Computed values

BiY₂O₂ in I4/mmm, No. 139, crystal structure from r2SCAN
functional: PBEsol + Boltzmann transport with a constant mean free path
remark: the same calculation in r2SCAN missed its lab check; may not be converged; so anisotropic that a polycrystal's value can lie far from the mean; numerically unsure, as it hardly conducts in one direction
low-field ordinary Hall constant at 295 K for a field applied along the a direction (positive if hole-like): -5.22 ×10⁻¹⁰ m³/C
295 K low-field ordinary Hall coefficient (B along c, electrons negative, holes positive): 0.014 ×10⁻¹⁰ m³/C
ordinary Hall coefficient R0 in the weak-field limit at 295 K, averaged over directions (negative for electron-like carriers): -3.47 ×10⁻¹⁰ m³/C

AlHf₂ in I4/mcm, No. 140, crystal structure from r2SCAN
functional: r2SCAN + SOC + Boltzmann transport with a constant mean free path
remark: the same calculation in r2SCAN missed its lab check; so anisotropic that a polycrystal's value can lie far from the mean
low-field ordinary Hall constant at 295 K for a field applied along the a direction (positive if hole-like): 0.326 ×10⁻¹⁰ m³/C
295 K low-field ordinary Hall coefficient (B along c, electrons negative, holes positive): 4.26 ×10⁻¹⁰ m³/C
ordinary Hall coefficient R0 in the weak-field limit at 295 K, averaged over directions (negative for electron-like carriers): 1.64 ×10⁻¹⁰ m³/C